| Crystal | System | Functional | Electron affinity [eV] |
|---|---|---|---|
| (110)-oriented monoclinic indium germanate surface | 5.3 Å film | PBE | 5.86 |